* iron lead fluoride (FePbF6) [R-3], constrained to the FeSnF6 lattice: PBEsol (remark: doubtful) lowest optical phonon frequency at Γ (imaginary shown as negative) 86.85 cm-1
* AgAlS2 (silver aluminum disulfide) [P3m1]: AFQMC atomization energy per atom 4.007 eV/atom